{"formula": "Ir(111) slab with a single O-for-Ir substitution at 4.4 Å depth", "case": "structural relaxation displaces oxygen from the site", "xc": "BEEF-vdW on rescaled rev-vdW-DF2 geometries", "remark": "the same calculation in rev-vdW-DF2 missed its lab check on pure metals", "O-for-Ir substitutional energy with μ(O) = E(H2O, gas) − E(H2, gas) and μ(Ir) = E(solid Ir) per atom [eV]": 4.24}